Calculated properties

1. (110)-oriented SrTiO3/CaTiO3 perovskite superlattice, repeating sequence of 2 then 2 cation planes, unstressed cell: DFT (PBEsol) (remark: not checked against measurements) ΔE vs. 0.5 SrTiO3 (perovskite) + 0.5 CaTiO3 (perovskite) 55.7 meV per formula unit